Simulation summary

## TaAu2Cu intermetallic [P4mm], (110) facet, 6.1 Å film
DFT-HSE06 results
work function: 4.5 eV